Calculated properties

La2AuZn2 (C2/m) / DFT (r2SCAN) / ε$_{2}$^inter(3 eV): 7.3 / ε$_{2}$^inter(5 eV): 6.3
tetragonal WFeCo$_{2}$ (P4/mmm, #123) / DFT (r2SCAN) / shear modulus μ: 122 GPa / modulus of elasticity: 318 GPa / Poisson's ratio ν: 0.30 / volumetric mass density: 12.8 g/cc / bulk modulus −V(∂P/∂V): 262 GPa / A$_{U}$: 2.4
monoclinic CsAgZrSe$_{2}$S (P2$_{1}$/m, #11) / r²SCAN+rVV10 / mean Bader atomic volume of cesium: 36.5 Å3 / mean Bader atomic volume of silver: 19.0 Å3 / mean Bader atomic volume of zirconium: 13.4 Å3 / mean Bader atomic volume of selenium: 33.3 Å3 / mean Bader atomic volume of sulfur: 28.3 Å3
V2MnAl (Immm) / DFT (r2SCAN) / L*: 79 / redness (a*): -1 / color parameter b*: 0.00 / CIELAB chroma: 1